PET-MAD-S 1.6 (machine-learned potential) run on monoclinic Sn4Ge4Se5Te3 (space group #6) (remark: doubtful: it includes the strain energy of another functional's geometry) finished: enthalpy of formation = -0.2 eV/atom
r²SCAN run on rhombohedral In4GaTe3Se2 (space group #166) finished: enthalpy of formation = -0.4 eV/atom
r²SCAN run on monoclinic Mg2V2O7 (space group #12) finished: enthalpy of formation = -2.8 eV/atom; vs observed: Mg2V2O7 (phase not stated): formation enthalpy = -2842.2 kJ/mol (298 K)
r2SCAN+SOC run on hexagonal Pd2Sn (space group #189) (remark: doubtful: it includes the strain energy of another functional's geometry) finished: enthalpy of formation = -0.5 eV/atom
LDA run on Cu4Si2TeSe5 (space group P1) (remark: doubtful: it includes the strain energy of another functional's geometry) finished: enthalpy of formation = -0.1 eV/atom
SCAN+rVV10 run on cubic Li2CaGe (space group #225) (remark: doubtful: it includes the strain energy of another functional's geometry) finished: enthalpy of formation = -0.5 eV/atom
GGA-PBEsol run on hexagonal Nb2Mn3Si (space group #194) finished: enthalpy of formation = -0.5 eV/atom
HSE06 run on Zr6RuIn (space group R-3) (remark: doubtful: it includes the strain energy of another functional's geometry) finished: enthalpy of formation = -0.3 eV/atom
MACE-MPA-0 (machine-learned potential) run on monoclinic IrPtCo6Si4 (space group #6) finished: enthalpy of formation = -0.5 eV/atom
SOGGA run on monoclinic CeY3Rh4P4 (space group #5) (remark: doubtful: it includes the strain energy of another functional's geometry) finished: enthalpy of formation = -1.3 eV/atom
MS-PBEl run on monoclinic HfTiVS4Te2 (space group #8) (remark: doubtful: it includes the strain energy of another functional's geometry) finished: enthalpy of formation = -1.0 eV/atom
r2SCAN+SOC run on BaCaZn (space group P4/mmm) (remark: doubtful: it includes the strain energy of another functional's geometry) finished: enthalpy of formation = -0.1 eV/atom
r²SCAN run on cubic H8N2ClF (space group #216) finished: enthalpy of formation = -0.8 eV/atom
PET-OMAD-S (machine-learned potential) run on tetragonal SrMg2PtIn (space group #107) finished: enthalpy of formation = -0.5 eV/atom
r²SCAN run on orthorhombic Mn3Fe2Co (space group #35) (remark: doubtful: it relaxed to a cell whose proportions differ from the given one's by over 8%) finished: enthalpy of formation = 0.1 eV/atom
SevenNet-l3i5 (machine-learned potential) run on tetragonal Ti5Mn4Co (space group #123) finished: enthalpy of formation = -0.4 eV/atom